Simulation summary

PET-MAD-S 1.6 (machine-learned potential) run on In4AlAs5 [Imm2] finished: G_H = 27.73 GPa, isotropic Young's modulus in the Voigt–Reuss–Hill (VRH) scheme = 71.71 GPa, ν_H = 0.293, empirically estimated Vickers hardness = 4.187 GPa, polycrystalline longitudinal sound velocity = 4.246 km/s, polycrystalline shear wave velocity = 2.297 km/s